Calculated properties

Formula	Space group	Case	Functional	Result
ZrSnSe4	Cmmm	at p = 4.5 GPa	rev-vdW-DF2	volume 26.0 Å³/atom
wurtzite magnesium monoxide	P6_3mc	under uniaxial strain of -2.4% in the [1-100] direction	rigid-ion Morse (force field)	energy relative to the unstrained cell 1.558 meV/atom; uniaxial stress, positive in tension -1.702 GPa